First-principles data

crystal & symmetry & method & remark & formation energy [eV/atom] \\
\hline
intermetallic VRuRhPt & Pmmm & DFT-HSE06 & doubtful: it includes the strain energy of another functional's geometry & -0.5 \\
Li$_{2}$CdSiSe$_{3}$Te & Cm & optB88-vdW & doubtful: it includes the strain energy of another functional's geometry & -0.8 \\
molybdenum platinum telluride (MoPtTe$_{4}$) & P$\bar{3}$m1 & DFT (LDA) & - & -0.2 \\
TaNbCN & P$\bar{6}$m2 & DFT-r2SCAN & - & -0.8 \\
ordered HgS$_{0.6}$Se$_{0.4}$ & R3m & DFT-r2SCAN & - & -0.2 \\
intermetallic Cu$_{3}$Ni$_{3}$Sn$_{2}$ & Fmmm & MS2 & doubtful: it includes the strain energy of another functional's geometry & -0.1 \\
bismuth indium sulfide (BiInS$_{3}$) & Cmc2$_{1}$ & SCAN+rVV10 & - & -0.5 \\
SnHfGe2 & P3m1 & DFT-PBEsol & - & 0.3 \\